We ran MACE-MPA-0 (machine-learned potential) on In substituting for Pb (next to 6 Se) in Pb5Se2Te3 [C2/m] (1 in 15) and found that its substitution energy E_sub is 0.44 eV.
We ran HISS+SOC on the (100) surface of MgHfBi [P4/nmm] (4.3 Å film) and found that its work function is 3.75 eV.